Calculations on iridium tungsten oxide (Ir2WO7) [P21/c] with r2SCAN+rVV10 yield a volume per atom of 11.4 Å^3/atom.
Calculations on CsFe12Si16O48 [C2] with r2SCAN+U+rVV10 yield a formation energy of -2.53 eV per atom.